| Formula | Space group | Case | Theory | Remark | Result |
|---|---|---|---|---|---|
| CsK5S6 | Amm2 | - | DFT-HSE06 | - | calculated energy band gap 2.58 eV |
| In2Ga4As5Sb | C2 | - | DFT-r2SCAN | - | calculated maximum gap around the Fermi energy 0.380 eV; calculated occupied-unoccupied gap 0.380 eV |
| WSTe | F-43m | - | SCAN+rVV10 | - | DOS within ~0.4 eV of EF 0.637 states/eV per atom |
| PdCu2Sn4 | R-3m | - | MACE-MPA-0 (machine-learned potential) | - | stiffness matrix element C44 23.55 GPa; polycrystalline Poisson's ratio ν (Hill average) 0.368; polycrystalline longitudinal elastic wave velocity vl 3.450 km/s; transverse elastic wave velocity in the polycrystal 1.579 km/s; Debye temperature from elastic constants 191.4 K |
| CdZnTe2 | I-42d | - | Stillinger-Weber (force field) | - | cell volume per atom 31.1 Å^3/atom |
| Sn3ZnO4 | Amm2 | ultrathin sheet, 3 layers | DFT-r2SCAN | - | calculated energy band gap 1.33 eV |
| LaTiSnO6 | I-4 | - | DFT-r2SCAN | - | cell volume per atom 13.6 Å^3/atom |
| Ag3Al | C2/m | Pb_Al defect, 1 in 8 | HSEsol | - | DOS within ~0.4 eV of EF 0.247 states/eV per atom |
| RhPt2Ni2Al5 | - | (110) thin film, about 8 Å thick (on the ordered crystal's own axes), with Ag for the outermost Pt | DFT-r2SCAN | - | workfunction 4.79 eV |
| Ir2Rh | Immm | - | PBEsol+DMFT | - | maximum dynamically screened moment of a d shell in the paramagnetic state 0.088 μ_B; largest equal-time local magnetic moment of any d shell 1.280 μ_B; ratio of the quasiparticle effective mass to the band mass 1.055 |
| Ga2Si2O7 | C2/m | Pb substituting for Ga, 1 in 8 | DFT (LDA) | - | net spin magnetic moment per cell 0.907 μ_B; maximum local spin moment 0.217 μ_B |
| Ni3Al | Pmmn | (100) surface, 4.0 Å film | DFT-PBEsol | - | surface energy 2.15 J/m² |
| RbNa2SbO4 | I-42m | - | DFT-PBEsol | - | stiffness matrix element C33 38.88 GPa; stiffness matrix element C44 18.50 GPa; polycrystalline Poisson's ratio ν (Hill average) 0.293; polycrystalline longitudinal elastic wave velocity vl 4.045 km/s; transverse elastic wave velocity in the polycrystal 2.190 km/s; Debye temperature from elastic constants 283.1 K |
| HgZn2S3 (010) | Fdd2 | 17.6 Å film | DFT-HSE06 | - | calculated minimum direct band gap 2.401 eV |
| ordered Sn0.1Ge0.2Si0.7 | P1 | neutral V_Si defect (site 6 of 7), 30-atom cell, from the pure elements | DFT-r2SCAN | doubtful | E_f 2.33 eV |
| Cu10Al3ZnGa2 | Amm2 | - | DFT-PBEsol | - | cell volume per atom 12.4 Å^3/atom |
| MgSn2 | P-62m | In_Mg defect, 1 in 12 | DFT-PBEsol | doubtful | substitutional energy 0.08 eV |
| La2AgF8 | C2/m | - | DFT-r2SCAN | - | DOS within ~0.4 eV of EF 0.248 states/eV per atom |
| Ca2YAl9 | R-3m | neutral V_Al defect (site 1 of 3), 48-atom cell, from the pure elements | DFT-HSE06 | doubtful: it includes the strain energy of another functional's geometry | E_f 1.44 eV |
| TeBr4 | P-1 | neutral Li interstitial, 30-atom cell | rVV10 | - | net spin magnetic moment per cell 1 μ_B; maximum local spin moment 0.319 μ_B |
| YMnCrSi2 | I-4m2 | neutral Y_Cr defect, 25-atom cell | DFT-r2SCAN | - | DOS within ~0.4 eV of EF 0.467 states/eV per atom; spin polarization near the Fermi level -10.77 %; net spin magnetic moment per cell 4.205 μ_B; maximum local spin moment 3.438 μ_B |
| Co3Si | P63/mmc | Sb_Co defect, 1 in 18 | BEEF-vdW | - | DOS within ~0.4 eV of EF 1.319 states/eV per atom |
| KInO2 | R-3m | Si substituting for In, 1 in 7 | DFT-r2SCAN | - | lattice parameter a 3.268 Å; cell length c 18.37 Å; mean dopant–neighbour distance over the 6 closest atoms 1.877 Å; volume change per atom -2.252 % |
| CsSrBi (101) | P4/nmm | 9.6 Å film | DFT (LDA) | - | ionisation energy 2.89 eV |